Calculations on the lanthanum-vacancy pair (La_Hf–v_O) in hafnium(IV) silicate (I4₁/amd) (charge -2, spin 1/2, about Cs symmetry, nucleus: O with 1 Si at 1.60 Å, 1 Hf at 2.06 Å and 1 La at 2.62 Å, 4.63 Å from the atom with the most spin) with r2SCAN on HSE06 geometries (remark: in a test radical the isotropic part was over 25% off the all-electron value) yield an a_iso(¹⁷O) of -6.59 MHz and an anisotropic ¹⁷O hyperfine coupling constant b (A∥ = a + 2b) of -0.73 MHz.
With PBEsol on HSE06 geometries, we obtain for the titanium-vacancy pair (Ti_Hf–v_O) in polar orthorhombic hafnium(IV) oxide (Pca2₁) (charge -1, spin 1/2, on the O site with 4 Hf at a mean 2.18 Å, about C1 symmetry, nucleus: O with 1 Ti at 1.99 Å and 2 Hf at 2.06 to 2.10 Å, 1.99 Å from the atom with the most spin) (remark: the electron may be partly the host's own) an a_iso(¹⁷O) of 3.48 MHz, an anisotropic ¹⁷O hyperfine coupling constant b (A∥ = a + 2b) of -0.79 MHz, a CQ(¹⁷O) of 1.43 MHz and an atomic spin population (Voronoi partitioning) of 0.003 electrons.
With r2SCAN on HSE06 geometries, we obtain for Pt on Ga's site in beta-Ga2O3 (C2/m) (charge 0, spin 1/2, on the Ga site with 6 O at a mean 2.00 Å, about C1 symmetry, nucleus: O with 2 Ga at 1.81 to 1.89 Å and 1 Pt at 2.23 Å, 2.23 Å from the atom with the most spin) (remark: in a test radical the isotropic part was over 25% off the all-electron value) an a_iso(¹⁷O) of -123 MHz and an anisotropic ¹⁷O hyperfine coupling constant b (A∥ = a + 2b) of -26.7 MHz.
With r2SCAN on HSE06 geometries, we obtain for Li on Mg's site next to Sc on Mg's site in MgO (Fm-3m) (charge +1, spin 1/2, about Cs symmetry, nucleus: O with 5 Mg at 2.14 to 2.21 Å and 1 Li at 2.32 Å, with the most spin) (remark: HSE06, which gave the structure, may spread the hole too far; in a test radical the isotropic part was over 25% off the all-electron value) an a_iso(¹⁷O) of -49.1 MHz and an anisotropic ¹⁷O hyperfine coupling constant b (A∥ = a + 2b) of -63.8 MHz.
With r2SCAN on HSE06 geometries, we obtain for nickel replacing aluminum (Ni_Al) in corundum (aluminum(III) oxide) (charge 0, spin 1/2, about C1 symmetry, nucleus: O with 3 Al at 1.84 to 1.94 Å and 1 Ni at 1.94 Å, 1.94 Å from the atom with the most spin) (remark: in a test radical the isotropic part was over 25% off the all-electron value) an a_iso(¹⁷O) of -39.1 MHz and an anisotropic ¹⁷O hyperfine coupling constant b (A∥ = a + 2b) of -8.67 MHz.
With hybrid DFT (HSE06), we obtain for tantalum replacing hafnium (Ta_Hf) in hafnium zirconate (Pc) (polar orthorhombic phase, Hf and Zr in alternate (001) planes, charge -1, spin 1, about C1 symmetry, nucleus: O with 2 Zr at 2.12 to 2.25 Å, 1 Hf at 2.16 Å and 1 Ta at 2.17 Å, 2.17 Å from the atom with the most spin) an a_iso(¹⁷O) of 0.51 MHz, an anisotropic ¹⁷O hyperfine coupling constant b (A∥ = a + 2b) of 2.21 MHz, a CQ(¹⁷O) of -1.68 MHz, a ηQ of 0.61, an atomic spin population (Voronoi partitioning) of 0.077 electrons and a p-orbital spin population in the atom's PAW sphere of 0.015 electrons.
Calculations on Al on Si's site next to a vacancy of O in ZrSiO4 (I41/amd) (charge +2, spin 1/2, about C1 symmetry, nucleus: O with 2 Zr at 2.18 to 2.24 Å and 1 O at 2.45 Å, with the most spin) with PBEsol on HSE06 geometries yield an a_iso(¹⁷O) of -25.4 MHz, an anisotropic ¹⁷O hyperfine coupling constant b (A∥ = a + 2b) of -117 MHz, a CQ(¹⁷O) of -13.8 MHz and an atomic spin population (Voronoi partitioning) of 0.826 electrons.
Calculations on the hafnium-lithium pair (Hf_Si–Liᵢ) in α-quartz silicon(IV) oxide (P3₂21) (charge 0, spin 1/2, about C2 symmetry, nucleus: O with 2 Si at 1.60 to 1.62 Å, 4.03 Å from the atom with the most spin, mean of 2 alike) with PBEsol on HSE06 geometries (remark: this charge is never the stable one) yield an a_iso(¹⁷O) of -8.14 MHz, an anisotropic ¹⁷O hyperfine coupling constant b (A∥ = a + 2b) of -0.25 MHz, a CQ(¹⁷O) of -4.85 MHz and an atomic spin population (Voronoi partitioning) of 0.008 electrons.
Calculations on the gallium-gallium pair (Ga_Ti–Ga_Ti) in rutile titanium(IV) oxide (P4₂/mnm) (charge -1, spin 1/2, about C2 symmetry, nucleus: O with 3 Ti at 1.94 to 2.00 Å, 2.74 Å from the atom with the most spin, mean of 4 alike) with r2SCAN on HSE06 geometries (remark: this charge is never the stable one; in a test radical the isotropic part was over 25% off the all-electron value) yield an a_iso(¹⁷O) of -4.44 MHz and an anisotropic ¹⁷O hyperfine coupling constant b (A∥ = a + 2b) of -4.82 MHz.
Calculations on the nitrogen-nitrogen pair (N_O–N_O) in monoclinic zirconium(IV) oxide (P2₁/c) (charge -1, spin 1/2, on the O site with 4 Zr at a mean 2.21 Å and the O site with 4 Zr at a mean 2.21 Å, about Ci symmetry, nucleus: O with 3 Zr at 2.04 to 2.13 Å, 2.97 Å from the atom with the most spin, mean of 2 alike) with PBEsol on HSE06 geometries (remark: this charge is never the stable one) yield an a_iso(¹⁷O) of -2.75 MHz, an anisotropic ¹⁷O hyperfine coupling constant b (A∥ = a + 2b) of -1.53 MHz, a CQ(¹⁷O) of -0.43 MHz and an atomic spin population (Voronoi partitioning) of 0.008 electrons.
With DD-PBE0 on HSE06 geometries, we obtain for vanadium (V, which isn't a vacancy) on Ti's site in tetragonal SrTiO3 (I4/mcm) (charge 0, spin 1/2, about C1 symmetry, nucleus: O with 1 Ti at 1.89 Å, 1 V at 2.02 Å and 2 Sr at 2.69 to 2.70 Å, 2.02 Å from the atom with the most spin) (remark: some of the distortion may be the host's own) an a_iso(¹⁷O) of 1.36 MHz, an anisotropic ¹⁷O hyperfine coupling constant b (A∥ = a + 2b) of -0.46 MHz, a CQ(¹⁷O) of -1.34 MHz and an atomic spin population (Voronoi partitioning) of -0.009 electrons.
With PBEsol on HSE06 geometries, we obtain for the aluminum-nitrogen pair (Al_In–N_O) in bixbyite diindium trioxide (Ia3̄) (charge 0, spin 1/2, on the In site with 6 O at a mean 2.18 Å, about C1 symmetry, nucleus: O with 4 In at 2.16 to 2.24 Å, 2.97 Å from the atom with the most spin) an a_iso(¹⁷O) of -1.54 MHz, an anisotropic ¹⁷O hyperfine coupling constant b (A∥ = a + 2b) of -5.29 MHz, a CQ(¹⁷O) of 2.11 MHz and an atomic spin population (Voronoi partitioning) of 0.029 electrons.
With hybrid DFT (HSE06), we obtain for rhodium replacing zinc (Rh_Zn) in zinc monoxide (charge +2, spin 1/2, about Cs symmetry, nucleus: O with 4 Zn at 1.94 to 1.98 Å, 4.95 Å from the atom with the most spin, mean of 2 alike) an a_iso(¹⁷O) of -3.05 MHz, an anisotropic ¹⁷O hyperfine coupling constant b (A∥ = a + 2b) of -1.35 MHz, a CQ(¹⁷O) of -0.46 MHz, a ηQ of 0.10, an atomic spin population (Voronoi partitioning) of 0.007 electrons and a p-orbital spin population in the atom's PAW sphere of 0.007 electrons.
With PBEsol on HSE06 geometries, we obtain for the silicon-hydrogen pair (Si_Y–Hᵢ) in C-type yttrium sesquioxide (charge +1, spin 1/2, on the Y site with 6 O at a mean 2.28 Å, about C1 symmetry, nucleus: O with 3 Y at 2.20 Å, 2.9 Å from the atom with the most spin) (remark: this charge is never the stable one) an a_iso(¹⁷O) of -19.0 MHz, an anisotropic ¹⁷O hyperfine coupling constant b (A∥ = a + 2b) of -4.93 MHz, a CQ(¹⁷O) of 0.71 MHz and an atomic spin population (Voronoi partitioning) of 0.038 electrons.
With r2SCAN on HSE06 geometries, we obtain for W on Ge's site in rutile GeO2 (P42/mnm) (charge +1, spin 1/2, about D2h symmetry, nucleus: O with 1 W at 1.92 Å and 2 Ge at 1.92 Å, 1.92 Å from the atom with the most spin, mean of 2 alike) (remark: in a test radical the isotropic part was over 25% off the all-electron value) an a_iso(¹⁷O) of 1.68 MHz and an anisotropic ¹⁷O hyperfine coupling constant b (A∥ = a + 2b) of 1.14 MHz.